| formula | space group | functional | interband ε2 (0.5 eV) | interband ε2 (0.75 eV) | interband ε2 (1 eV) | interband ε2 (1.25 eV) | interband ε2 (1.5 eV) | interband ε2 (2 eV) |
|---|---|---|---|---|---|---|---|---|
| AlMnCrNb | F-43m, cubic | DFT-r2SCAN | 41 | 29 | 22 | 29 | 29 | 30 |